optB88-vdW predicts that NaLi$_{2}$LaBi$_{2}$ in P$\bar{3}$m1, No. 164 has a bulk modulus B of 35 GPa.
DFT-r2SCAN gives HfZr2Ni4Ge4 in Immm a first-shell Hf bond distance (max.) of 2.750 Å.
DFT-PBEsol predicts that MnAu2Ga in Fm-3m (on the lattice of MnRh2Ga) has a density of states N(E) averaged over approximately E$_{F}$ ± 0.2 eV of 0.330 states/eV per atom, an average Fermi velocity of 8.449 10⁵ m/s, a spin polarization near the Fermi level of -11.29 % and a maximum atom-resolved spin moment of 3.355 Bohr magnetons.
DFT-r2SCAN gives Mg4IrPdIn2 in P-6m2 a ΔH$_{f}$ of -0.41 eV/atom.
rVV10 gives BiSb3Se3 in R-3m (on the lattice of BiSb3Te3) a density of states N(E) averaged over approximately E$_{F}$ ± 0.4 eV of 0.180 states/eV per atom.
HSE06+D3 predicts that W$_{2}$MoSe$_{3}$STe$_{2}$ in P1, No. 1 (P1 ordering, 46% unlike pairs) has a mean atomic volume of 21.4 Å³ per atom.
PET-OMat-S (machine-learned potential) predicts that AgCuIn$_{4}$ in C2/m, No. 12 has a lowest zone-center optical phonon frequency (negative if imaginary) of 30.85 1/cm.
r2SCAN+rVV10 gives Mo$_{4}$TiSSe$_{9}$ in P3m1, No. 156 a theoretical energy gap of 0.00 eV.
DFT-r2SCAN predicts that Sr$_{3}$Mg$_{2}$P$_{4}$ in C2/m, No. 12 (+2% equibiaxial strain in (100)) has a mean atomic volume of 25.3 Å³ per atom.
DFT-r2SCAN gives NbCrTi$_{4}$Si$_{2}$C$_{8}$ in Pm, No. 6 a mean bond length between the Cr site and its 4 nearest neighbours of 1.958 Å.
HSEsol predicts that NbNi$_{5}$ in C2/m, No. 12 has a theoretical energy gap of 0.00 eV.
DFT (LDA) gives ZrTa$_{2}$Fe$_{3}$ in P4/mmm, No. 123 (treated as non-magnetic) (remark: doubtful: it includes the strain energy of another functional's geometry) an E − E$_{FM}$ (reference started ferromagnetic) of -33.14 meV per Fe atom.